Calculated properties

According to r2SCAN, the (10-1) surface of KNa4(CN2)2(N3) (space group C2/m) has a surface formation energy of 1.76 J/m^2.

At the r2SCAN level, O15 Ti2 V8 (space group #15) shows a D_calc of 4.91 g/cm3, an energy relative to competing phases of -6 meV per atom and a cohesive energy of 6.37 eV atom⁻¹.